Simulation summary

| formula | space group | system | functional | lowest q = 0 optical phonon frequency ν_opt (minus sign if imaginary) [cm^-1] |
|---|---|---|---|---|
| tetragonal PtNi4 | I4/mmm, No. 139 | - | DFT-PBEsol | 101.3 |
| HgIrF6 | R-3 | - | SevenNet-0 (machine-learned potential) | 72.81 |
| tetragonal BaAl4 | I4/mmm, No. 139 | +1.5% biaxial strain in the (001) plane | vdW-DF-C09 | 60.13 |
| Fe3B | I-42m | - | PET-OMat-S (machine-learned potential) | -61.93 |